Simulation summary

Formula; Space group; Case; Functional; Remark; Surface energy γ [J/m^2]
SrMgAgSn2; I-4m2; (100) surface, 11.5 Å film; DFT-r2SCAN; -; 0.8
SnCaTeO6; P312, #149; (11-20) face, slab thickness = 10.6 Å; DFT-PBEsol; -; 1.3
Y2C; Fd-3m; (001) surface, 7.7 Å film; DFT-HSE06; doubtful: it includes the strain energy of another functional's geometry; 0.9
AgAu5Pd6; P2/m, #10; (001) face, slab thickness = 6.9 Å; PET-MAD-S 1.6 (machine-learned potential); -; 1.2
AuMnO3; P21/m, #11; (100) face, slab thickness = 4.4 Å; HISS; "not the ground state; doubtful: it includes the strain energy of another functional's geometry"; 0.7
Ni2Co3Ir; P3m1, #156; (11-20) face, slab thickness = 7.7 Å; DFT-HSE06; doubtful: it includes the strain energy of another functional's geometry; 1.9
W5Mo4; C2/m; (100) surface, 18.9 Å film; DFT-HSE06; doubtful: it includes the strain energy of another functional's geometry; 4.4
Sn2Al2La3; Immm, #71; (100) face, slab thickness = 6.6 Å; MACE-MPA-0 (machine-learned potential); -; 0.8
NbCo2Al3; P4/mmm; (110) surface, 8.0 Å film; DFT-HSE06; doubtful: it includes the strain energy of another functional's geometry; 2.3
Co2RhLa6; P-31m, #162; (10-10) face, slab thickness = 12.1 Å; PET-OMat-S (machine-learned potential); -; 0.8
chalcopyrite SnMgSb2; -; (110) face, slab thickness = 6.9 Å; DFT (LDA); doubtful: it includes the strain energy of another functional's geometry; 0.6
NbZrHf2N4; R-3m, #166; (11-20) face, slab thickness = 7.9 Å; DFT (LDA); doubtful: it includes the strain energy of another functional's geometry; 3.2
CdHg2SeTe2; Cmc21; (100) surface, 6.7 Å film; r²SCAN+SOC; doubtful: it includes the strain energy of another functional's geometry; 0.1
K2Sn3Te5; C2/m; (100) surface, 13.6 Å film; SevenNet-l3i5+D3(BJ) (machine-learned potential); -; 0.2
strontium dioxide; Cmcm, #63; (100) face, slab thickness = 12.9 Å; r²SCAN+D3(BJ); -; 0.5
AgAu2; Pnma, #62; (100) face, slab thickness = 8.7 Å; EAM (force field); -; 1.2